DyMgAl in P-62m, (20-21) surface
functional: r²SCAN
specific surface energy: 1.25 J/m^2

triclinic HZO in P-1, No. 2, (1-11)-oriented surface
functional: r²SCAN
specific surface energy: 1.20 J/m^2

hexagonal Co7Ir in P-6m2, No. 187, (10-10)-oriented surface
functional: r²SCAN
specific surface energy: 2.29 J/m^2

β-sodium gallate, (110)-oriented surface
functional: r²SCAN
specific surface energy: 1.13 J/m^2

tetragonal LuCuAsO in P4/nmm, No. 129, (201)-oriented surface
functional: r²SCAN
specific surface energy: 1.02 J/m^2

monoclinic In5Te in Cm, No. 8, (11-2)-oriented surface
functional: r2SCAN+rVV10
specific surface energy: 0.48 J/m^2

orthorhombic Sr2Ag5Cd5 in Cmmm, No. 65, (131)-oriented surface
functional: r²SCAN
specific surface energy: 0.78 J/m^2

rhombohedral Sc4TeS2 in R-3m, No. 166, (01-18)-oriented surface
functional: r2SCAN+rVV10
specific surface energy: 0.82 J/m^2